DFT results

When tetragonal Ge₂Si (I4₁/amd) (biaxially strained by +1% in the (001) plane) is calculated with GFN1-xTB (tight binding), the strain energy per atom is 1.575 meV per atom and the average in-plane normal stress (+ tensile, − compressive) is 1.051 GPa.